Computed values

r²SCAN predicts that an O atom (bonded to 1 In and 3 Zn; 2.97 Å from the defect) at an O vacancy (charge +2; the missing O was bonded to 1 In, 1 Ga and 1 Zn; nearest metals In at 2.2 Å, Zn at 2.2 Å, Ga at 2.8 Å, Zn at 3.1 Å and In at 3.5 Å) in low-density a-InGaZnO4 (ρ = 5.24 g/cm³) (remark: not checked against measurements; a learned potential made the glass; includes a lasting rearrangement of the glass; without the cell's charged background, about 0.2 eV higher per unit of positive charge; with the core hole its sign may differ) has an initial-state chemical shift of the O 1s binding energy from its mean in the defect-free film of 0.65 eV and an O 1s binding energy shift without final-state effects, relative to the same atom in the absence of the defect of 0.39 eV.